compound & system & theory & remark & shift caused by doping in the lowest of the levels split from the top of the valence band [eV] & spectral weight of the lowest sublevel of the split valence band edge [%] & doping-induced shift of the second-lowest VBM-derived level [eV] & weight of the second-lowest split VBM level in the spectral function [%] \\
\hline
Y-doped ZnO (P63mc, 1.39% of Zn sites substituted, 5.9×10²⁰ cm⁻³) & neutral dopants in a periodic supercell, undoped r2SCAN lattice parameters, without SOC & r²SCAN & not checked against measurements & -0.258 & 10 & 0.014 & 85 \\
heavily Te-doped diamond (Fd-3m, doping concentration 5.5 × 10²¹ cm⁻³, 3.12% of C lattice sites) & ordered doping, neutral 3m-symmetry centers, lattice parameters constrained to undoped r2SCAN values, excluding spin-orbit coupling & TASK on r2SCAN geometries & not checked against measurements; another form is close in energy, and other methods may prefer it; its carriers are neither clearly free nor bound & 0.092 & 56 & 0.192 & 28 \\